Simulation summary

Formula  Space group  Case  Method  Theoretical widest DOS gap near the Fermi level EF [eV]  Theoretical occupied-unoccupied gap [eV]  measured
tetragonal AgHg2AlTe4  I-42m, No. 121  indium incorporated on the mercury sublattice (InHg), 10% In-doped  r²SCAN+D3(BJ)  0.547  0.000  -
trigonal ZnBi2O6  P-31m, No. 162  neutral vacancy on the oxygen sublattice (VO), 27 atoms per supercell  HISS  1.633  1.633  ZnBi2O6 (P42/mnm): band gap 1.8 eV (approximate, n-type conducting)